Calculated properties

Calculations on the reaction Si-H* + GaMe3 → Si-GaMe2* + CH4 (ligand exchange on a hydrogen-ended surface) on H-passivated Si(100)-(2×1), each dimer atom bonded to one H (periodic surface cell, 1.18 nm²) with transition-state theory on HSE06-D3(BJ)//r2SCAN+rVV10 (remark: not checked against measurements) yield a log k (base 10, s⁻¹) referenced to the adsorbed state, T = 300 °C of 3.0 and a log k (base 10, s⁻¹) referenced to the adsorbed state, T = 400 °C of 4.4. Calculations on the reaction O-H* + VO(OiPr)3 → O-VO(OiPr)2* + iPrOH (first ligand exchange) on hydroxylated α-cristobalite SiO2(101) with 4.9 single silanols per nm² (periodic surface cell, 1.63 nm²) with transition-state theory on rev-vdW-DF2//r2SCAN+rVV10 (remark: r2SCAN+rVV10 missed its lab check on barriers) yield a log k (base 10, s⁻¹) referenced to the adsorbed state, T = 100 °C of 3.3, a log k (base 10, s⁻¹) referenced to the adsorbed state, T = 200 °C of 5.2, a log k (base 10, s⁻¹) referenced to the adsorbed state, T = 300 °C of 6.4 and a log k (base 10, s⁻¹) referenced to the adsorbed state, T = 400 °C of 7.2. With transition-state theory on RPBE//r2SCAN+rVV10, we obtain for the reaction F* + H* → HF(g) (recombinative desorption) at neighbouring atoms of two dimers in one row (Ge-F and Ge-H) on otherwise H-covered Si(001) with a (2×1) reconstruction (periodic surface cell, 2.36 nm²) (remark: r2SCAN+rVV10 missed its lab check on barriers; a state with two lone dangling bonds may have a lower, spin-polarized form; the products lie above the transition state) a log10 of the rate constant in s⁻¹ at 400 °C of 0.7, a log10 of the rate constant in s⁻¹ at 600 °C of 3.6, a log10 of the rate constant in s⁻¹ at 800 °C of 5.4 and a log10 of the rate constant in s⁻¹ at 1000 °C of 6.6.